DFT results

AgMg2GaSe4 [I-42m, #121], free carriers (electrons) by HSE06+SOC => absolute Seebeck coefficient S(T = 600 K) at doping level N = 1e+18 cm⁻³ -364 μV K⁻¹, absolute Seebeck coefficient S(T = 600 K) at doping level N = 1e+19 cm⁻³ -178 μV K⁻¹, absolute Seebeck coefficient S(T = 600 K) at doping level N = 1e+20 cm⁻³ -55 μV K⁻¹
Zn2PdO4 [Imma, #74], free holes by r2SCAN+SOC (remark: The undoped crystal's own electrons and holes change the coefficient by 10 μV/K or more up to 10¹⁸ per cm³ at 300 K, up to 10²⁰ at 600 K and up to 10²⁰ at 900 K, and the second set's often at heavier doping and lower temperature too. Those values, of which some even have their sign reversed, hang on the gap, and on giving electrons and holes the same relaxation time. r2SCAN usually makes a gap too narrow. HSE06 gives these bands a gap of 1.53 eV) => absolute Seebeck coefficient S(T = 600 K) at doping level N = 1e+18 cm⁻³ -152 μV K⁻¹, absolute Seebeck coefficient S(T = 600 K) at doping level N = 1e+19 cm⁻³ 16 μV K⁻¹, absolute Seebeck coefficient S(T = 600 K) at doping level N = 1e+20 cm⁻³ 262 μV K⁻¹, absolute Seebeck coefficient S(T = 600 K) at doping level N = 1e+21 cm⁻³ 116 μV K⁻¹
Zn4Se3S [R3m, #160], free holes by HSE06+SOC => absolute Seebeck coefficient S(T = 600 K) at doping level N = 1e+18 cm⁻³ 554 μV K⁻¹, absolute Seebeck coefficient S(T = 600 K) at doping level N = 1e+19 cm⁻³ 359 μV K⁻¹, absolute Seebeck coefficient S(T = 600 K) at doping level N = 1e+20 cm⁻³ 183 μV K⁻¹, absolute Seebeck coefficient S(T = 600 K) at doping level N = 1e+21 cm⁻³ 76 μV K⁻¹
PbO2 [C2/m], holes by r2SCAN+SOC (remark: The undoped crystal's own electrons and holes change the coefficient by 10 μV/K or more up to 10¹⁹ per cm³ at 300 K, up to 10²⁰ at 600 K and up to 10²¹ at 900 K, and the second set's often at heavier doping and lower temperature too. Those values, of which some even have their sign reversed, hang on the gap, and on giving electrons and holes the same relaxation time. r2SCAN usually makes a gap too narrow. HSE06 gives these bands a gap of 0.77 eV) => absolute Seebeck coefficient S(T = 600 K) at doping level N = 1e+18 cm⁻³ -110 μV K⁻¹, absolute Seebeck coefficient S(T = 600 K) at doping level N = 1e+19 cm⁻³ -100 μV K⁻¹, absolute Seebeck coefficient S(T = 600 K) at doping level N = 1e+20 cm⁻³ 94 μV K⁻¹, absolute Seebeck coefficient S(T = 600 K) at doping level N = 1e+21 cm⁻³ 199 μV K⁻¹
Sr3SeS2 [P-3m1, #164], free holes by HSE06+SOC => absolute Seebeck coefficient S(T = 600 K) at doping level N = 1e+18 cm⁻³ 599 μV K⁻¹, absolute Seebeck coefficient S(T = 600 K) at doping level N = 1e+19 cm⁻³ 403 μV K⁻¹, absolute Seebeck coefficient S(T = 600 K) at doping level N = 1e+20 cm⁻³ 221 μV K⁻¹, absolute Seebeck coefficient S(T = 600 K) at doping level N = 1e+21 cm⁻³ 85 μV K⁻¹
AgVF6 [P42/mcm], holes by HSE06+SOC => absolute Seebeck coefficient S(T = 600 K) at doping level N = 1e+18 cm⁻³ 810 μV K⁻¹, absolute Seebeck coefficient S(T = 600 K) at doping level N = 1e+19 cm⁻³ 611 μV K⁻¹, absolute Seebeck coefficient S(T = 600 K) at doping level N = 1e+20 cm⁻³ 413 μV K⁻¹, absolute Seebeck coefficient S(T = 600 K) at doping level N = 1e+21 cm⁻³ 216 μV K⁻¹
Bi2TeO6 [Cmce, #64], free carriers (electrons) by HSE06+SOC => absolute Seebeck coefficient S(T = 600 K) at doping level N = 1e+18 cm⁻³ -478 μV K⁻¹, absolute Seebeck coefficient S(T = 600 K) at doping level N = 1e+19 cm⁻³ -283 μV K⁻¹, absolute Seebeck coefficient S(T = 600 K) at doping level N = 1e+20 cm⁻³ -116 μV K⁻¹, absolute Seebeck coefficient S(T = 600 K) at doping level N = 1e+21 cm⁻³ -49 μV K⁻¹
KLi2BO3 [Pnma, #62], free carriers (electrons) by HSE06+SOC => absolute Seebeck coefficient S(T = 600 K) at doping level N = 1e+18 cm⁻³ -513 μV K⁻¹, absolute Seebeck coefficient S(T = 600 K) at doping level N = 1e+19 cm⁻³ -317 μV K⁻¹, absolute Seebeck coefficient S(T = 600 K) at doping level N = 1e+20 cm⁻³ -138 μV K⁻¹
PrTeCl [P4/nmm, #129], free carriers (electrons) by r2SCAN+SOC (remark: The undoped crystal's own electrons and holes change the coefficient by 10 μV/K or more up to 10¹⁸ per cm³ at 600 K and up to 10¹⁹ at 900 K, and the second set's often at heavier doping and lower temperature too. Those values hang on the gap, and on giving electrons and holes the same relaxation time. r2SCAN usually makes a gap too narrow. In the DFT code and without spin-orbit coupling, HSE06 gives these bands a gap of 1.01 eV) => absolute Seebeck coefficient S(T = 600 K) at doping level N = 1e+18 cm⁻³ -384 μV K⁻¹, absolute Seebeck coefficient S(T = 600 K) at doping level N = 1e+19 cm⁻³ -276 μV K⁻¹, absolute Seebeck coefficient S(T = 600 K) at doping level N = 1e+20 cm⁻³ -108 μV K⁻¹
GaSbO4 [Cmmm, #65], free carriers (electrons) by HSE06+SOC => absolute Seebeck coefficient S(T = 600 K) at doping level N = 1e+18 cm⁻³ -409 μV K⁻¹, absolute Seebeck coefficient S(T = 600 K) at doping level N = 1e+19 cm⁻³ -218 μV K⁻¹, absolute Seebeck coefficient S(T = 600 K) at doping level N = 1e+20 cm⁻³ -72 μV K⁻¹
LiAg3O2 [Ibam, #72], free holes by r2SCAN+SOC (remark: The undoped crystal's own electrons and holes change the coefficient by 10 μV/K or more up to 10¹⁸ per cm³ at 900 K, and the second set's often at heavier doping and lower temperature too. Those values hang on the gap, and on giving electrons and holes the same relaxation time. r2SCAN usually makes a gap too narrow. HSE06 gives these bands a gap of 1.83 eV) => absolute Seebeck coefficient S(T = 600 K) at doping level N = 1e+18 cm⁻³ 632 μV K⁻¹, absolute Seebeck coefficient S(T = 600 K) at doping level N = 1e+19 cm⁻³ 436 μV K⁻¹, absolute Seebeck coefficient S(T = 600 K) at doping level N = 1e+20 cm⁻³ 254 μV K⁻¹, absolute Seebeck coefficient S(T = 600 K) at doping level N = 1e+21 cm⁻³ 130 μV K⁻¹
LaAg2BiO2Se2 [P4mm], electrons by HSE06+SOC => absolute Seebeck coefficient S(T = 600 K) at doping level N = 1e+18 cm⁻³ -410 μV K⁻¹, absolute Seebeck coefficient S(T = 600 K) at doping level N = 1e+19 cm⁻³ -220 μV K⁻¹, absolute Seebeck coefficient S(T = 600 K) at doping level N = 1e+20 cm⁻³ -77 μV K⁻¹
Y2ZnTiO6 [P2_1/c, #14], free carriers (electrons) by HSE06+SOC => absolute Seebeck coefficient S(T = 600 K) at doping level N = 1e+18 cm⁻³ -684 μV K⁻¹, absolute Seebeck coefficient S(T = 600 K) at doping level N = 1e+19 cm⁻³ -487 μV K⁻¹, absolute Seebeck coefficient S(T = 600 K) at doping level N = 1e+20 cm⁻³ -294 μV K⁻¹, absolute Seebeck coefficient S(T = 600 K) at doping level N = 1e+21 cm⁻³ -133 μV K⁻¹
Ba3Bi2O6 [P-1], electrons by r2SCAN+SOC => absolute Seebeck coefficient S(T = 600 K) at doping level N = 1e+18 cm⁻³ -711 μV K⁻¹, absolute Seebeck coefficient S(T = 600 K) at doping level N = 1e+19 cm⁻³ -512 μV K⁻¹, absolute Seebeck coefficient S(T = 600 K) at doping level N = 1e+20 cm⁻³ -314 μV K⁻¹, absolute Seebeck coefficient S(T = 600 K) at doping level N = 1e+21 cm⁻³ -116 μV K⁻¹
Ir3Ge7 [Im-3m, #229], free holes by HSE06+SOC => absolute Seebeck coefficient S(T = 600 K) at doping level N = 1e+18 cm⁻³ 50 μV K⁻¹, absolute Seebeck coefficient S(T = 600 K) at doping level N = 1e+19 cm⁻³ 51 μV K⁻¹, absolute Seebeck coefficient S(T = 600 K) at doping level N = 1e+20 cm⁻³ 57 μV K⁻¹, absolute Seebeck coefficient S(T = 600 K) at doping level N = 1e+21 cm⁻³ 47 μV K⁻¹
Mg2HfZrN4 [P2/m], holes by HSE06+SOC => absolute Seebeck coefficient S(T = 600 K) at doping level N = 1e+18 cm⁻³ 697 μV K⁻¹, absolute Seebeck coefficient S(T = 600 K) at doping level N = 1e+19 cm⁻³ 499 μV K⁻¹, absolute Seebeck coefficient S(T = 600 K) at doping level N = 1e+20 cm⁻³ 306 μV K⁻¹, absolute Seebeck coefficient S(T = 600 K) at doping level N = 1e+21 cm⁻³ 133 μV K⁻¹
1T-SnS2, free carriers (electrons) by r2SCAN+SOC => absolute Seebeck coefficient S(T = 600 K) at doping level N = 1e+18 cm⁻³ -658 μV K⁻¹, absolute Seebeck coefficient S(T = 600 K) at doping level N = 1e+19 cm⁻³ -460 μV K⁻¹, absolute Seebeck coefficient S(T = 600 K) at doping level N = 1e+20 cm⁻³ -265 μV K⁻¹, absolute Seebeck coefficient S(T = 600 K) at doping level N = 1e+21 cm⁻³ -96 μV K⁻¹
SrB12H12 [P31c, #159], free carriers (electrons) by r2SCAN+SOC => absolute Seebeck coefficient S(T = 600 K) at doping level N = 1e+18 cm⁻³ -745 μV K⁻¹, absolute Seebeck coefficient S(T = 600 K) at doping level N = 1e+19 cm⁻³ -548 μV K⁻¹, absolute Seebeck coefficient S(T = 600 K) at doping level N = 1e+20 cm⁻³ -356 μV K⁻¹, absolute Seebeck coefficient S(T = 600 K) at doping level N = 1e+21 cm⁻³ -191 μV K⁻¹
AgPSe [Pnma, #62], free holes by r2SCAN+SOC (remark: The undoped crystal's own electrons and holes change the coefficient by 10 μV/K or more up to 10²⁰ per cm³ at 300 K, up to 10²⁰ at 600 K and up to 10²¹ at 900 K, and the second set's often at heavier doping and lower temperature too. Those values, of which some even have their sign reversed, hang on the overlap, and on giving electrons and holes the same relaxation time. r2SCAN can close a real gap. HSE06 gives these bands a gap of 0.02 eV) => absolute Seebeck coefficient S(T = 600 K) at doping level N = 1e+18 cm⁻³ -40 μV K⁻¹, absolute Seebeck coefficient S(T = 600 K) at doping level N = 1e+19 cm⁻³ -38 μV K⁻¹, absolute Seebeck coefficient S(T = 600 K) at doping level N = 1e+20 cm⁻³ -27 μV K⁻¹, absolute Seebeck coefficient S(T = 600 K) at doping level N = 1e+21 cm⁻³ 47 μV K⁻¹
Sr2PdZrO6 [P2_1/c, #14], free holes by HSE06+SOC => absolute Seebeck coefficient S(T = 600 K) at doping level N = 1e+18 cm⁻³ 835 μV K⁻¹, absolute Seebeck coefficient S(T = 600 K) at doping level N = 1e+19 cm⁻³ 637 μV K⁻¹, absolute Seebeck coefficient S(T = 600 K) at doping level N = 1e+20 cm⁻³ 439 μV K⁻¹, absolute Seebeck coefficient S(T = 600 K) at doping level N = 1e+21 cm⁻³ 244 μV K⁻¹
Sc2Ti2O7 [C2/m], electrons by HSE06+SOC => absolute Seebeck coefficient S(T = 600 K) at doping level N = 1e+18 cm⁻³ -807 μV K⁻¹, absolute Seebeck coefficient S(T = 600 K) at doping level N = 1e+19 cm⁻³ -608 μV K⁻¹, absolute Seebeck coefficient S(T = 600 K) at doping level N = 1e+20 cm⁻³ -410 μV K⁻¹, absolute Seebeck coefficient S(T = 600 K) at doping level N = 1e+21 cm⁻³ -216 μV K⁻¹
β-SrCN2 [R-3m], holes by r2SCAN+SOC => absolute Seebeck coefficient S(T = 600 K) at doping level N = 1e+18 cm⁻³ 710 μV K⁻¹, absolute Seebeck coefficient S(T = 600 K) at doping level N = 1e+19 cm⁻³ 512 μV K⁻¹, absolute Seebeck coefficient S(T = 600 K) at doping level N = 1e+20 cm⁻³ 318 μV K⁻¹, absolute Seebeck coefficient S(T = 600 K) at doping level N = 1e+21 cm⁻³ 151 μV K⁻¹
MoO2F2 [Pmc2_1, #26], free carriers (electrons) by HSE06+SOC => absolute Seebeck coefficient S(T = 600 K) at doping level N = 1e+18 cm⁻³ -671 μV K⁻¹, absolute Seebeck coefficient S(T = 600 K) at doping level N = 1e+19 cm⁻³ -472 μV K⁻¹, absolute Seebeck coefficient S(T = 600 K) at doping level N = 1e+20 cm⁻³ -274 μV K⁻¹, absolute Seebeck coefficient S(T = 600 K) at doping level N = 1e+21 cm⁻³ -82 μV K⁻¹
BaSrMg2F8 [I-4, #82], free carriers (electrons) by r2SCAN+SOC => absolute Seebeck coefficient S(T = 600 K) at doping level N = 1e+18 cm⁻³ -503 μV K⁻¹, absolute Seebeck coefficient S(T = 600 K) at doping level N = 1e+19 cm⁻³ -307 μV K⁻¹, absolute Seebeck coefficient S(T = 600 K) at doping level N = 1e+20 cm⁻³ -130 μV K⁻¹